## Ca2Ti3Ge4 in P21/c
r²SCAN results
lead of parallel spins over the best other order: 10 meV per magnetic atom

## Ni₁₆VSi₇O₃₂ in P-43m
r²SCAN+U results
lead of parallel spins over the best other order: -11 meV per magnetic atom

## HgVO3 in Pnma
r²SCAN+U results
lead of parallel spins over the best other order: -8 meV per magnetic atom

## Sr2LaCuNi2Te2O12 in P21
r²SCAN+U results
lead of parallel spins over the best other order: -15.8 meV per magnetic atom